- CsTlBr2 (R-3m): DFT-r2SCAN lowest optical phonon frequency at Γ (imaginary shown as negative) 33.46 cm^-1, mean high-frequency relative permittivity 3.196, directionally averaged long-wavelength refractive index 1.788, birefringence Δn (ne − no) -0.059
- InBiTa2O8 (P-1), +1.6% biaxial strain in the (001) plane: DFT-r2SCAN lowest optical phonon frequency at Γ (imaginary shown as negative) 47.13 cm^-1
- cesium hexachloroniobate(V) (CsNbCl6) (R-3, rhombohedral), at 4 gigapascals: DFT-HSE06 lowest optical phonon frequency at Γ (imaginary shown as negative) 65.04 cm^-1
- Mo2Sn2SSe7 (P3m1, trigonal), cell parameters taken from Ti2Mo2SSe7: rVV10 lowest optical phonon frequency at Γ (imaginary shown as negative) 13.99 cm^-1
- Cd2InTlF4Cl2 (I4mm, tetragonal), at 2 gigapascals: DFT-r2SCAN lowest optical phonon frequency at Γ (imaginary shown as negative) 40.71 cm^-1, mean high-frequency relative permittivity 3.543, directionally averaged long-wavelength refractive index 1.882
- ZrSn3S3Se5 (P3m1): r2SCAN+rVV10 lowest optical phonon frequency at Γ (imaginary shown as negative) 15.65 cm^-1
- Fe3Si (Fm-3m): HISS (remark: doubtful) lowest optical phonon frequency at Γ (imaginary shown as negative) 228.2 cm^-1
- TiIn (P4/mmm): DFT-HSE06 lowest optical phonon frequency at Γ (imaginary shown as negative) 174.4 cm^-1